First-principles data

- 3R β-CuSCN, temperature: 300, bands: hse06, carriers: holes, doping: 19: phonons at Γ and the response to a field (r²SCAN) DC dielectric constant specified in the AMSET settings 5.3, effective polar phonon frequency in energy units 17 meV
- ZrSeS (space group P3m1), temperature: 300, bands: hse06, carriers: electrons, doping: 19: phonons at Γ and the response to a field (r²SCAN+rVV10) DC dielectric constant specified in the AMSET settings 33.2, effective polar phonon frequency in energy units 35 meV
- Ba3Mg4Cd2As6 (space group P31m), temperature: 300, bands: hse06, carriers: electrons, doping: 19: phonons at Γ and the response to a field (r²SCAN) DC dielectric constant specified in the AMSET settings 15.9, effective polar phonon frequency in energy units 24 meV
- AgCd2InSe4 (space group Pmn21), temperature: 300, carriers: electrons, doping: 19: phonons at Γ and the response to a field (r²SCAN+rVV10) DC dielectric constant specified in the AMSET settings 10.0, effective polar phonon frequency in energy units 25 meV
- PtI2 (space group P21/c), temperature: 300, carriers: electrons, doping: 19: phonons at Γ and the response to a field (r²SCAN+D4) DC dielectric constant specified in the AMSET settings 8.0, effective polar phonon frequency in energy units 12 meV